DFT results

compound & space group & case & method & remark & result \\
\hline
Zn₃CdSe₂Te₂(112̄0) & No. 160 & slab thickness = 6.3 Å & r2SCAN+D4 & - & calculated VBM–CBM gap 2.13 eV \\
Mg2CdZnTe4 & Cm & neutral Cd-on-Zn antisite, 32-atom cell, from the pure elements & LAK & doubtful: it includes the strain energy of another functional's geometry & formation energy E_f 0.11 eV \\
VMoS₄ & - & sheet & r2SCAN & - & a-axis lattice constant 3.185 angstrom; cell parameter along the b axis 5.537 angstrom; geometric thickness (center to center of the outermost atoms) 3.022 angstrom \\
D019 WCo3 & P63/mmc & Mg substituting for Co, 1 in 18 & PBEsol+DMFT & - & maximum dynamically screened moment of a d shell in the paramagnetic state 0.255 μB; max. instantaneous d moment 1.472 μB \\
Mo₄Ta₅ & No. 164 & - & HSE06 & - & DOS within ~0.4 eV of EF 0.664 states/eV per atom \\
Au₄TiMg & No. 123 & - & PET-OMAD-S (machine-learned potential) & - & C44 64.81 GPa; polycrystalline Poisson's ratio ν (Hill average) 0.392 \\
Pb3Se2Te & P-3m1 & (10-10) surface, 11.4 Å film & HSE12s & - & calculated VBM–CBM gap 1.27 eV \\
CoAsP & No. 14 & - & TPSS & doubtful: it includes the strain energy of another functional's geometry & formation enthalpy -0.42 eV/atom \\
ordered Sr₀.₅Ca₀.₅Ag & No. 123 & point defect K_Sr, 1 of 8 replaced & r2SCAN & - & a-axis lattice constant 3.820 angstrom; length of lattice vector c 7.542 angstrom; ⟨d⟩ from the doped site to its 14 NNs 3.636 angstrom; relative change in mean atomic volume 0.708 % \\
ZrAuCu & P-6m2 & Cd substituting for Cu, 1 in 12 & LDA & - & DOS within ~0.4 eV of EF 0.604 states/eV per atom \\
GdP5 & P21/m & (001) surface, 15.5 Å film & PBEsol & doubtful: the cells may differ in a second way, such as a distortion that only some of them made, so their differences needn't come from the stated change & slab thickness between the outermost nuclei 15.88 angstrom; minimum interatomic distance 2.071 angstrom \\
Sn₃HgCd₂Ag₆S₆Se₆ & No. 1 & - & PET-OMAD-S (machine-learned potential) & - & Hill shear modulus 13.32 GPa; Young's modulus (Voigt–Reuss–Hill average) 36.76 GPa; highest Γ-point phonon frequency of the simulation cell 326.9 cm^-1; energy of mixing ΔE_mix (reference states: Ag₂HgSnS₂Se₂ and Ag₂CdSnS₂Se₂, both in space group P1) -0.136 meV/atom; polycrystalline Poisson's ratio ν (Hill average) 0.380; isotropic aggregate VP 3.479 km s⁻¹ \\